{"compound": "β-Si3N4", "space_group": "P63/m, #176", "system": "Si(N) defect, charge -1, on the N site with 3 Si at 1.73 to 1.74 Å", "method": "r²SCAN", "Bader charge of N (mean over 3 atoms 3.2 Å from the defect's centre) [e]": -2.32, "Bader charge of Si (one atom 3.6 Å from the defect's centre) [e]": 3.08, "Bader charge of N (one atom 3.7 Å from the defect's centre) [e]": -2.32}
{"compound": "amorphous SiO2 with 4.1 OH groups/nm²", "system": "N atom (in C9H24HfN3; bonded to 2 C and Hf; one of 2 alike) of the adsorbed product of the step O-H* + Hf(NEtMe)4 → O-Hf(NEtMe)3* + HNEtMe, coverage 0.69 per nm²", "method": "r2SCAN on r2SCAN+rVV10 geometries", "remark": "one small patch, and a learned potential made the glass; the surface is metastable, as it has a lower form; the product may have lower forms", "Bader charge of N (ground state) [e]": -1.30, "Bader charge of N (with the core hole, counting its charge) [e]": -1.19, "adsorbate's gain of Bader electrons with the core hole (which overstates the charge transfer)": 0.10}